Computed values

SnGe2O6 [P42/mnm], temperature: 900, bands: hse06, carriers: holes, doping: 19; strained cells' stresses (r²SCAN); longitudinal modulus, as AMSET was given it: 401 GPa
AgCd₂AlS₄ [I4̄, tetragonal]; strained cells' stresses (r²SCAN); longitudinal modulus, as AMSET was given it: 90 GPa
FeSbSe [P2₁/c, monoclinic]; strained cells' stresses (r²SCAN+rVV10); longitudinal modulus, as AMSET was given it: 248 GPa
chalcopyrite NaPN₂; strained cells' stresses (r²SCAN); longitudinal modulus, as AMSET was given it: 266 GPa